Calculated properties

NbAsO5 (space group P4/n), (100) surface, 16.5 Å film | hybrid DFT (HSE06) | surface energy: 1.1 J/m²